{"formula": "fergusonite lanthanum niobate", "sg": "C2/c", "xc": "DFT-r2SCAN", "energy required to separate the solid into free neutral atoms [eV/atom]": 7.05}
{"formula": "Magnéli phase violet tungsten oxide", "xc": "r²SCAN+rVV10", "energy required to separate the solid into free neutral atoms [eV/atom]": 6.66}
{"formula": "LiBH4 (lithium borohydride)", "sg": "Pnma", "xc": "DFT-r2SCAN", "energy required to separate the solid into free neutral atoms [eV/atom]": 3.23}
{"formula": "C15 TaCo2", "sg": "Fd-3m", "xc": "DFT-r2SCAN", "energy required to separate the solid into free neutral atoms [eV/atom]": 5.91}
{"formula": "K2EuSiSe5", "sg": "P2_1/c", "xc": "r²SCAN+rVV10", "energy required to separate the solid into free neutral atoms [eV/atom]": 3.79}
{"formula": "Sc5Si3", "sg": "P63/mcm", "case": "on the r2SCAN structure", "xc": "RPA", "energy required to separate the solid into free neutral atoms [eV/atom]": 4.91}
{"formula": "fluorite-type cobalt disilicide", "sg": "Fm-3m", "experiment": "cohesive energy = 341.1 kcal/mol (latent heat of sublimation)", "xc": "DFT-r2SCAN", "energy required to separate the solid into free neutral atoms [eV/atom]": 5.09}
{"formula": "NaAl11O17 (sodium beta-alumina)", "sg": "P6_3/mmc", "xc": "r²SCAN+rVV10", "energy required to separate the solid into free neutral atoms [eV/atom]": 6.40}
{"formula": "RbSb", "sg": "P2_12_12_1", "xc": "r²SCAN+rVV10", "energy required to separate the solid into free neutral atoms [eV/atom]": 2.38}
{"formula": "Pt2Al3", "sg": "P-3m1", "xc": "DFT-r2SCAN", "energy required to separate the solid into free neutral atoms [eV/atom]": 5.51}
{"formula": "Mo5Ge3", "sg": "P6_3/mcm", "xc": "r²SCAN+rVV10", "energy required to separate the solid into free neutral atoms [eV/atom]": 5.29}
{"formula": "spinel LiTi2O4", "xc": "r²SCAN+rVV10", "energy required to separate the solid into free neutral atoms [eV/atom]": 6.41}
{"formula": "fluorite-type SrCl2", "sg": "Fm-3m", "case": "on the r2SCAN+rVV10 structure", "experiment": "cohesive energy = 295.9 kcal/mol, or 4.277 eV per atom", "xc": "AFQMC", "energy required to separate the solid into free neutral atoms [eV/atom]": 4.34}
{"formula": "antifluorite sodium sulfide", "sg": "Fm-3m", "case": "on the r2SCAN structure", "experiment": "cohesive energy = 2.94 eV per atom (heats of formation)", "xc": "diffusion Monte Carlo", "energy required to separate the solid into free neutral atoms [eV/atom]": 3.00}
{"formula": "hexagonal lanthanum bromide", "sg": "P6_3/m", "case": "on the r2SCAN+rVV10 structure", "experiment": "cohesive energy = 4.32 eV per atom (heats of formation)", "xc": "diffusion Monte Carlo", "energy required to separate the solid into free neutral atoms [eV/atom]": 4.51}
{"formula": "thiospinel CuRh2S4", "xc": "DFT-r2SCAN", "energy required to separate the solid into free neutral atoms [eV/atom]": 4.38}
{"formula": "Cr5B3", "sg": "I4/mcm", "xc": "DFT-r2SCAN", "energy required to separate the solid into free neutral atoms [eV/atom]": 4.76}
{"formula": "Pd2Ga", "sg": "Pnma", "case": "on the r2SCAN structure", "xc": "RPA", "energy required to separate the solid into free neutral atoms [eV/atom]": 3.98}
{"formula": "LiN3 (lithium azide)", "sg": "C2/m", "xc": "r²SCAN+rVV10", "energy required to separate the solid into free neutral atoms [eV/atom]": 4.22}
{"formula": "PbFeO(BO3)", "sg": "Pnma", "xc": "r²SCAN+rVV10", "energy required to separate the solid into free neutral atoms [eV/atom]": 5.62}
{"formula": "NiSO4·H2O", "sg": "C2/c", "xc": "DFT-r2SCAN", "energy required to separate the solid into free neutral atoms [eV/atom]": 4.27}
{"formula": "magnesium metasilicate ilmenite", "xc": "r²SCAN+rVV10", "energy required to separate the solid into free neutral atoms [eV/atom]": 6.06}
{"formula": "α-strontium metasilicate", "sg": "C2/c", "xc": "DFT-r2SCAN", "energy required to separate the solid into free neutral atoms [eV/atom]": 6.25}
{"formula": "Tl4PbTe3", "sg": "I4/mcm", "xc": "r²SCAN+rVV10", "energy required to separate the solid into free neutral atoms [eV/atom]": 2.90}
{"formula": "orthorhombic lead hafnate", "sg": "Pbam", "xc": "DFT-r2SCAN", "energy required to separate the solid into free neutral atoms [eV/atom]": 6.30}
{"formula": "α-quartz GeO2", "sg": "P3121", "experiment": "cohesive energy = 4.9094 eV per atom (hexagonal, 0 K)", "xc": "r²SCAN+rVV10", "energy required to separate the solid into free neutral atoms [eV/atom]": 5.05}
{"formula": "monoclinic gallium telluride", "xc": "DFT-r2SCAN", "energy required to separate the solid into free neutral atoms [eV/atom]": 3.00}
{"formula": "bowieite (rhodium(III) sulfide)", "case": "on the r2SCAN structure", "experiment": "cohesive energy = 4.61 eV per atom", "xc": "RPA", "energy required to separate the solid into free neutral atoms [eV/atom]": 4.45}
{"formula": "GaMo4S8", "sg": "F-43m", "xc": "DFT-r2SCAN", "energy required to separate the solid into free neutral atoms [eV/atom]": 4.68}
{"formula": "rock-salt TaC", "sg": "Fm-3m", "experiment": "cohesive energy = 8.51 eV per atom (cubic, atomization energy from thermochemical data at 298 K)", "xc": "r²SCAN+rVV10", "energy required to separate the solid into free neutral atoms [eV/atom]": 8.75}
{"formula": "hexagonal phosphorus pentoxide", "sg": "R3c", "case": "on the r2SCAN+rVV10 structure", "experiment": "cohesive energy = 4.9512 eV per atom (hexagonal, 0 K)", "xc": "RPA", "energy required to separate the solid into free neutral atoms [eV/atom]": 4.76}
{"formula": "tetragonal CsPb2Br5", "xc": "DFT-r2SCAN", "energy required to separate the solid into free neutral atoms [eV/atom]": 2.96}